Task: estimate the PBEsol result for CaZrO3 (I4/mcm).
Answer: calculated E_gap 3.72 eV

Task: estimate the PBEsol+SOC result for Fe2Al (P-3m1).
Answer: calculated E_gap 0.00 eV

Task: estimate the PBEsol result for the (001) surface plane of La3GeS2 (Immm) (film 12.5 angstroms in thickness).
Answer: calculated E_gap 0.00 eV

Q: What does BLYP give for a (010)-oriented film of La2C2O (film thickness ~9 Å, plane indexed on the ordered lattice, Si replacing the outermost C atoms)?
A: The calculated E_gap is 0.00 eV.

Task: estimate the HSE06 result for the (100) surface plane of Li2MgTiO4 (I-4m2) (film 8.1 angstroms in thickness).
Answer: calculated E_gap 4.92 eV

Q: What does HSE06 give for the (100) surface plane of Ti3CuGa3 (C2/m) (film 9.8 angstroms in thickness)?
A: The calculated E_gap is 0.00 eV.

Q: What does HSE06 give for the (110) surface plane of ordered Rb0.5K0.5Cl (Fm-3m) (film 8.1 angstroms in thickness)?
A: The calculated E_gap is 5.32 eV.

Q: What does HSE06 give for Sr2NbSbO7 (Cm)?
A: The calculated E_gap is 3.88 eV.

Task: estimate the HSE06 result for the (100) surface plane of Mn2FeCo (I4/mmm) (film 3.4 angstroms in thickness).
Answer: calculated E_gap 0.00 eV

Q: What does r2SCAN+SOC give for the (11-20) surface plane of WC-type RuB (film 9.9 angstroms in thickness)?
A: The calculated E_gap is 0.00 eV.

Q: What does PBE0 give for In2Ga2Al2P3Sb2As (P1)?
A: The calculated E_gap is 1.14 eV.

Q: What does evGW0@r2SCAN give for ordered MgAl0.5Ga1.5O4 (Cm)?
A: The calculated E_gap is 5.70 eV.

Task: estimate the HSEsol result for ordered Sr0.5Ca0.5GeN (P21/m).
Answer: calculated E_gap 0.00 eV

Q: What does v2-sregTM give for the (110) surface plane of FePt2Au (P4/mmm) (film 5.9 angstroms in thickness)?
A: The calculated E_gap is 0.00 eV.

Q: What does HSE06 give for the (100) surface plane of SrRhSn (P4/nmm) (film 11.2 angstroms in thickness)?
A: The calculated E_gap is 0.00 eV.

Task: estimate the HISS+SOC result for In8Ga4Sb9P3 (Fmm2).
Answer: calculated E_gap 0.53 eV